Simulation summary

crystal	symmetry	case	functional	remark	surface energy [J/m²]
PoTeSe	P21/m	(111)-oriented surface	r2SCAN+rVV10	perhaps lowered by a distortion	0.28
Li2Sc3AsS4	R-3m	(0001)-oriented surface	r2SCAN	may be polar	1.09
HfTi2Ni9	P63/mmc	(10-10)-oriented surface, without spin polarization	r2SCAN	-	2.48
La2Fe3O7	P21	(10-2)-oriented surface	r2SCAN	-	0.80
CsTaSeS2	Cmc21	(130)-oriented surface	r2SCAN+rVV10	-	0.31
Ba2Sb2Te5	P21/c	(10-1)-oriented surface	r2SCAN	-	0.20
Sc3HfH8	R-3m	(10-17)-oriented surface	r2SCAN	-	1.28
La2O3	Pbcn	(001) surface	r2SCAN	-	0.92
Ta30Ir7Cu3	Pmmm	(010) surface	r2SCAN	-	2.96
Co2MnSi	Imm2	(112)-oriented surface	r2SCAN	-	1.94
ScNbGa	P4/nmm	(001)-oriented surface	r2SCAN	-	0.97
NbV5Au2	P-4m2	(221)-oriented surface	r2SCAN	-	2.45
Mg2HgCdTe4	Pmn21	(230)-oriented surface	r2SCAN+rVV10	-	0.35
AgCuZnGeTe4	I-4	(114)-oriented surface	r2SCAN+rVV10	-	0.53
Cr2(CN2)3	R-3c	(01-12)-oriented surface	r2SCAN	-	0.72
Mo2CrB2	P4/mbm	(221)-oriented surface, without spin polarization	PBEsol	-	3.63
MgAs2O6	P-31m	(11-22) surface	r2SCAN+rVV10	-	1.35
CrTe	P63/mmc	(11-28)-oriented surface	r2SCAN	-	0.48
Co2AlSi2	P-3m1	(10-10)-oriented surface, without spin polarization	r2SCAN	-	1.94
NaFe4N4	I4/m	(130)-oriented surface	r2SCAN	-	1.19
BiTaCl8	Pnma	(201)-oriented surface	r2SCAN+rVV10	-	0.10
Na3Fe2IrAs3	Pmmn	(001)-oriented surface	r2SCAN	-	0.26
As2Se3	Pnma	(201)-oriented surface	r2SCAN+D4	-	0.20
Cs4Fe2Mo2O11	P21/m	(20-1)-oriented surface	r2SCAN	may be polar	0.22